Simulation summary

fluorinated monoclinic HfO2(-111) surface at a F coverage of 18.3 nm⁻², reaction Hf(py)* + 4 F* → Hf vacancy + HfF4(py)(g) (py = pyridine) at a top Hf atom (originally bonded to already come out onto the surface, 6.3 Å from its site, and has 6 F), in a rebuilt form of the surface, 1.31 nm² cell by HSE06-D3(BJ)//r2SCAN+rVV10 (remark: not checked against measurements; the surface has many rebuilt forms, and lower ones may exist; the surface is metastable, as it has a lower form) → energy cost of releasing the etch product from the surface into the gas phase 3.27 eV